DFT results

When Pd1 Se1 Si1 (Pca2_1, no. 29) is calculated with r2SCAN+rVV10, the average volume per atom is 18 Å³ per atom.
We ran HSE06 hybrid DFT on Mg23 Mo8 O48 Os1 (R3, no. 146) and found that its average volume per atom is 10 Å³ per atom.
When Cu1 Mg1 P1 S4 (I-4, no. 82) is calculated with r2SCAN meta-GGA, the net spin moment is 0.0 μB/atom.
We ran r2SCAN meta-GGA on MgAl2GeO6 (R3) and found that its shear modulus is 137 GPa and its modulus of elasticity in tension is 343 GPa.
We ran r2SCAN meta-GGA on Co1 Fe2 (P-3m1, no. 164) and found that its highest magnetic moment on any atom is 2.95 μ_B, its magnetization is 2.45 T, its absolute DOS spin polarization at E_F is 32 % and its ferromagnetic stabilization energy relative to the lowest competing magnetic order is 266 meV per magnetic atom. Experiment gives Co1 Fe2 (phase not stated) a saturation magnetisation of 2.43 T (298 K, saturation induction, approximate composition).
When Ca4 Ge1 Si1 (Pmc2_1, no. 26) is calculated with r2SCAN meta-GGA, the bulk elastic modulus is 39 GPa.
We ran r2SCAN meta-GGA on Ag1 O10 S3 (C2/c, no. 15) and found that its highest magnetic moment on any atom is 0.49 μ_B, its magnetization is 0.00 T and its ferromagnetic stabilization energy relative to the lowest competing magnetic order is -26 meV per magnetic atom.
We ran r2SCAN+U ΔSCF, scaled to measurement on lanthanum yttrium oxide (R3c, no. 161) and found that its estimated position of the lowest-energy 4f–5d absorption of trivalent cerium is 3.41 eV.
We ran r2SCAN meta-GGA on Pb4 Pd1 Pt3 (P2_1/m, no. 11) and found that its average volume per atom is 21 Å³ per atom.
We ran r2SCAN meta-GGA on the F24 K4 Ru1 Sb3(112) surface (Pmmm, no. 47) and found that its surface energy is 0.1 J/m2.
When Bi12 Cu1 In19 O48 (P-1, no. 2) is calculated with HSEsol, the theoretical minimum direct band gap is 2.00 eV, the theoretical band gap with SOC is 1.90 eV, the mass per unit volume is 8.04 g cm⁻³ and the ΔE vs. competing phases is 115 meV atom⁻¹.
When Al2 Mg1 N4 Sn1 (Pmn2_1, no. 31) is calculated with r2SCAN meta-GGA, the E_form is -1.0 eV/atom.
When As4 Ge1 Si1 Sr2 (C2/c, no. 15) is calculated with r2SCAN meta-GGA, the average volume per atom is 26 Å³ per atom.
We ran r2SCAN+rVV10 on N8 P4 Pb1 Sn1 (Cm, no. 8) and found that its net spin moment is 0.0 μB/atom.
We ran r2SCAN+rVV10 on Bi1 In1 Na2 Te4 (R-3m, no. 166) and found that its net spin moment is 0.0 μB/atom.
We ran RPBE on Co1 Cu2 Ga7 (P4/mnc, no. 128) (slab: large) (remark: +0.86 eV on another face) and found that its difference in adsorption energy (H minus CO) calculated with the RPBE functional is 1.52 eV.